{"compound": "YNiAl5", "space_group": "P4/mmm", "system": "(112) surface, no spin", "method": "r2SCAN meta-GGA", "work function [eV]": 4.20}